DFT results

| crystal | space group | case | method | remark | result |
|---|---|---|---|---|---|
| interstitial O near the interface of amorphous HfO2 on amorphous In2O3 | - | 2.9 Å into the amorphous In2O3 from interface 2, bonded to 1 Hf + 2 In at charge +1, bonded to 4 In at charge -2, Fermi level at the VBM of amorphous In2O3, against O2 molecules | HISS | one site in one model; its depth differs with its charge; not checked against measurements | formation energy of the defect with charge q = -1 3.80 eV |
| OH-covered amorphous SiO2 (4.1 nm⁻²) | - | etch step (*O)3SiF + HF(g) + HF(g) → (*O)2SiF2 + *OH + HF(g) (HF breaking the Si-O back bond, with a second HF as the proton's relay), at a site where one Si atom starts bonded to F at 1.59, O at 1.60, O at 1.62, O at 1.63 Å, 1.45 nm² cell | transition-state theory on ωB97M-V//r2SCAN+rVV10 | r2SCAN+rVV10 missed its lab check on barriers; a higher saddle may lie on the way; one patch of a glass that a learned potential made; one site of one small amorphous model; the reference surface relaxed to a lower form; the surface is metastable, as it has a lower form | log10 k_ads→TS (s⁻¹) at 25 °C, adsorbed state as reactant -6.0; log10 k_ads→TS (s⁻¹) at 250 °C, adsorbed state as reactant 1.6; log10 k_ads→TS (s⁻¹) at 600 °C, adsorbed state as reactant 5.7 |
| GaN (gallium nitride) | - | complex formed by hydrogen in an interstitial position and indium replacing gallium, charge -1, atom: N with 3 Ga at 1.89 to 1.95 Å and 1 In at 2.14 Å, 2.1 Å from the defect | HSE06 ΔSCF on r2SCAN geometries | such values missed their lab check | ΔEB(N 1s) relative to the perfect crystal -1.02 eV |
| substitutional Na on the Nb site in amorphous NbN | - | mean over sites | r2SCAN | not checked against measurements; a learned potential made the glass; sites were chosen for an easy hop of the host's atom | binding energy of the solute–V_Nb pair at neighbouring sites (positive = bound) 0.17 eV; Em into a neighbouring V_Nb 0.34 eV; activation energy offset from niobium self-diffusion by vacancy hopping (migration energy difference minus vacancy binding energy) -1.57 eV |
| bixbyite yttria | - | complex formed by zirconium replacing yttrium and silicon replacing yttrium, charge +1, spin 1/2, on the Y site with 6 O at a mean 2.28 Å and the Y site with 6 O at a mean 2.28 Å, about C1 symmetry, nucleus: Zr with 6 O at 2.05 to 2.76 Å, part of the defect and with the most spin | HSE06 | not checked against measurements; this charge is never the stable one | ⁹¹Zr quadrupole coupling constant CQ -51.7 MHz; quadrupolar asymmetry parameter ηQ 0.85 |
| α-Al2O3 | R-3c | N on O's site next to interstitial Cu, charge +1, spin 1/2, about C1 symmetry, nucleus: O with 4 Al at 1.91 to 2.08 Å and 1 Cu at 1.96 Å, 1.96 Å from the atom with the most spin | r2SCAN on HSE06 geometries | - | ¹⁷O quadrupole coupling constant 2.14 MHz; net unpaired spin inside the atomic Voronoi polyhedron 0.059 electrons |
| amorphous oxide with a metal composition of In:Ga:Zn = 3:2:1 | - | O atom (bonded to 1 In, 1 Ga and 2 Zn at 1.84 to 2.21 Å), defect-free, quenched sample 3 | LAK on r2SCAN geometries | such values missed their lab check; a learned potential made the glass | ¹⁷O quadrupolar coupling constant C_Q 1.85 MHz |
| O vacancy close to the interface between SiO2 and 4H-SiC(1-100) | - | 0.4 Å into the amorphous SiO2 from interface 1, at a site bonded to 2 Si | HSE06 | one site in one model; its rebonding leaves an atom further out short of a bond; involves a charge that breaks a bond of the interface's own | net spin polarization N↑ − N↓ in charge state -2 0.00 μ_B; shortest Si-Si distance across the vacancy in charge state -2 3.65 Å |
| monoclinic HfO2 | P21/c | F on O's site next to La on Hf's site, charge +1, spin 1/2, on the O site with 3 Hf at a mean 2.08 Å, about C1 symmetry, nucleus: O with 2 Hf at 2.04 to 2.11 Å, 1 O at 2.09 Å and 1 La at 2.35 Å, with the most spin | DD-PBE0 on HSE06 geometries | - | isotropic ¹⁷O HFCC -54.1 MHz; uniaxial hyperfine constant b of the oxygen-17 nucleus (A∥ = a + 2b) -79.7 MHz; ¹⁷O quadrupole coupling constant -8.00 MHz; net unpaired spin inside the atomic Voronoi polyhedron 0.480 electrons |
| AlN (aluminum nitride) | - | complex formed by sulfur replacing nitrogen and oxygen replacing nitrogen, charge +1, spin 1/2, about C1 symmetry, nucleus: N with 4 Al at 1.86 to 1.89 Å, 3.29 Å from the atom with the most spin | HSE06 | this charge is never the stable one | isotropic part of the nitrogen-14 hyperfine tensor 29.5 MHz; axial part b of the ¹⁴N hyperfine interaction (A∥ = a_iso + 2b) 2.68 MHz; ¹⁴N nuclear quadrupole coupling constant -0.21 MHz; quadrupolar asymmetry parameter ηQ 0.57; net unpaired spin inside the atomic Voronoi polyhedron 0.065 electrons; spin-up minus spin-down s occupation in the atom's PAW sphere 0.010 electrons |
| TiN | Fm-3m | adsorbed atomic H on the (100) surface, unreconstructed, with the step along [010], on the vicinal (501) surface with terraces 10.5 Å wide, one H per 8.4 Å of step, with H at the step, bonded to 1 Ti of the step's foot and 1 Ti of the step's edge | RPBE on rescaled PBEsol geometries | not checked against measurements; a single point with large forces left, so relaxing it would change the energy | relative energy ΔE with respect to the most favorable terrace site -0.90 eV |
| amorphous Ga-Zn oxide (Ga:Zn = 1:5) | - | Ga atom (bonded to 4 O; 2.85 Å from the defect) at an O vacancy (charge +2; the missing O was bonded to 2 Ga and 1 Zn; nearest metals Zn at 2.3 Å, Ga at 2.9 Å, Ga at 2.9 Å, Zn at 3.0 Å and Zn at 3.2 Å) | r2SCAN | such values missed their lab check; a learned potential made the glass; includes a lasting rearrangement of the glass | C_Q(⁷¹Ga) -14.9 MHz; ηQ 0.38 |